Computed values

DFT-r2SCAN predicts that MgRh2Sb (Fm-3m) has a first-step mass loss due to Mg release of 2.3 %.
DFT-r2SCAN predicts that CuMg4Pt (I422, no. 97) has a first-step mass loss due to Mg release of 3.4 %.